DFT results

Q: What does RPBE give for zinc at the Σ27 (115)[1-10] symmetric tilt boundary in face-centered cubic copper (A = 1.00 nm² per solute) (remark: only its sign in r2SCAN was checked against measurements)?
A: The Rice-Wang change in work of separation per solute atom, solute at its most stable site on either fracture surface (negative if embrittling) is -0.19 eV.

Q: What does DFT (PBEsol) give for Si substituting for Al at the coincidence interface of Al-terminated θ-CuAl2(001) with Ti(0001) (1 solute per 1.08 nm², 3:15 surface unit cell match, twist angle 15°, Ti strain 0.1% and -3.6%) (remark: the same calculation in r2SCAN missed its lab check; an idealized interface, with no sites tried inside the Ti; the partner has distorted; may depend strongly on the coverage; the interface was relaxed in a higher electronic state; the fracture surfaces are metastable; the conductor would break within itself first)?
A: The solute-induced change in the work of separation per solute atom in the Rice-Wang model, solute on the CuAl2 side after fracture (negative = embrittling) is 0.50 eV.

Q: What does RPBE give for As at the Σ7 (321)[-111] symmetric tilt grain boundary in bcc Mo (A = 0.93 nm² per solute) (remark: only its sign in r2SCAN was checked against measurements)?
A: The Rice-Wang change in work of separation per solute atom, solute at its most stable site on either fracture surface (negative if embrittling) is -1.68 eV.

Q: What does DFT (r2SCAN) give for manganese substituting for aluminum at the coincidence interface between Al-terminated θ-CuAl2(001) and O-terminated α-quartz SiO2(0001) (areal solute density 1/1.08 nm⁻², commensurate 3:5 surface cells, θ = 15°, ε(SiO2) = 3.5%, -0.4%) (remark: this method missed its lab check; an idealized interface, with no sites tried inside the SiO2; the partner has distorted; the conductor would break within itself first; the fracture surfaces are metastable; the bare oxygen-rich face may have a lower form)?
A: The solute-induced change in the work of separation per solute atom in the Rice-Wang model, solute on the CuAl2 side after fracture (negative = embrittling) is 0.00 eV and the ΔW_sep (solute on the CuAl2 fracture surface) is 0.00 J/m2.

Q: What does DFT (r2SCAN) give for Co substituting for Ru at the Σ9 (221)[1-10] symmetric tilt grain boundary in CsCl-type RuAl (one solute atom per 0.80 nm²) (remark: not checked against measurements; the fracture surfaces are metastable)?
A: The Rice-Wang change in work of separation per solute atom, solute at its most stable site on either fracture surface (negative if embrittling) is -0.75 eV, the change in work of separation per unit area (solute at its most stable site on either fracture surface) is -0.15 J/m2 and the surface segregation energy from a substitutional site in bulk RuAl, solute at its most stable site on either fracture surface (negative if bound) is -0.93 eV.

Task: estimate the DFT (PBEsol) result for interstitial B in the coincidence interface between Ta-terminated WC-type TaN(0001) and Si-terminated NiSi2(111) (areal solute density 1/0.88 nm⁻², commensurate 7:12 surface cells, θ = 10.9°, ε(TaN) = -1%, -1%) (remark: the same calculation in r2SCAN missed its lab check; an idealized interface, with no sites tried inside the TaN; the fracture surfaces are metastable; the conductor would break within itself first; a host atom has crossed to the other face).
Answer: solute-induced change in the work of separation per solute atom in the Rice-Wang model, solute on the TaN side after fracture (negative = embrittling) -0.26 eV

Q: What does RPBE give for Ge at the Mo(110)/Ru(0001) coincidence interface (1 solute per 1.05 nm², 15:16 surface unit cell match, twist angle 24.7°, Ru strain 3% and 0.9%) (remark: the same calculation in r2SCAN missed its lab check; an idealized interface, with no sites tried inside the Ru)?
A: The change in ideal work of separation per segregant atom, Rice-Wang thermodynamic model, segregant on the Mo fracture surface (negative if embrittling) is -1.01 eV.

Task: estimate the RPBE result for carbon segregated at the Ru(0001)∥TiN(001) coincidence interface (areal solute density 1/1.01 nm⁻², commensurate 16:11 surface cells, θ = 4.3°, ε(TiN) = 3.1%, -0.2%) (remark: the same calculation in r2SCAN missed its lab check; an idealized interface, with no sites tried inside the TiN).
Answer: solute-induced change in the work of separation per solute atom in the Rice-Wang model, solute on the TiN side after fracture (negative = embrittling) 1.61 eV

Task: estimate the DFT (PBEsol) result for Mo at the coincidence interface of Rh(111) with Si-terminated 3C-SiC(111) (one solute atom per 0.75 nm², matched at 4:3 surface cells, rotated by 30°, SiC strained by 0.7% and 0.7%) (remark: the same calculation in r2SCAN missed its lab check; an idealized interface, with no sites tried inside the SiC; the conductor would break within itself first; includes a transfer of charge that parted faces wouldn't have).
Answer: solute-induced change in the work of separation per solute atom in the Rice-Wang model, solute on the SiC side after fracture (negative = embrittling) 2.38 eV

Task: estimate the DFT (PBEsol) result for Al at the Ru(0001)/O-terminated α-quartz SiO2(0001) coincidence interface (areal solute density 1/0.82 nm⁻², commensurate 13:4 surface cells, θ = 13.9°, ε(SiO2) = -0.9%, -0.9%) (remark: the same calculation in r2SCAN missed its lab check; an idealized interface, with no sites tried inside the SiO2; may depend strongly on the coverage; the fracture surfaces are metastable; the bare oxygen-rich face may have a lower form).
Answer: change in ideal work of separation per segregant atom, Rice-Wang thermodynamic model, segregant on the Ru fracture surface (negative if embrittling) 1.47 eV

Task: estimate the DFT (r2SCAN) result for silicon segregated at the Ir(111)∥TiN(001) coincidence interface (areal solute density 1/1.02 nm⁻², commensurate 16:11 surface cells, θ = 4.3°, ε(TiN) = 3.6%, 0.3%) (remark: this method missed its lab check; an idealized interface, with no sites tried inside the TiN).
Answer: solute-induced change in the work of separation per solute atom in the Rice-Wang model, solute on the TiN side after fracture (negative = embrittling) 1.68 eV and ΔW_sep (solute on the TiN fracture surface) 0.26 J/m2

Task: estimate the DFT (PBEsol) result for P substituting for Si at the coincidence interface of Si-terminated CoSi2(111) with Ti(0001) (one solute atom per 0.86 nm², matched at 7:12 surface cells, rotated by 10.9°, Ti strained by -2.2% and -2.2%) (remark: the same calculation in r2SCAN missed its lab check; an idealized interface, with no sites tried inside the Ti; the partner has distorted; the fracture surfaces are metastable; the interface was relaxed in a higher electronic state; the conductor would break within itself first).
Answer: change in ideal work of separation per segregant atom, Rice-Wang thermodynamic model, segregant on the Ti fracture surface (negative if embrittling) 0.00 eV